Calculated properties

GGA-PBEsol predicts that the Mg3SeTe2(010) surface (space group Cc, monoclinic) (6.7 Å thick film) has an EA of 3.4 eV.
PBEsol+DMFT predicts that the L21 GaNi2Hf(110) surface (4.2 Å thick film) has a long-time d-shell moment in the paramagnet (maximum over sites) of 0.054 μ_B, a largest unscreened (instantaneous) d-shell local moment of 1.017 μ_B and an effective mass enhancement of 1.105.